Computed values

r2SCAN shifted to the HSE06 gap run on Ag2AuSbS4 (space group No. 31) finished: calculated absorption threshold measured from the band-gap energy = 0.06 eV, E_onset (direct absorption, α = 10/μm) = 2.30 eV, direct absorption coefficient at 589 nm = 7.7 per μm, maximum theoretical PV efficiency for a 0.5-micrometer-thick absorber (direct absorption only) = 29.4 %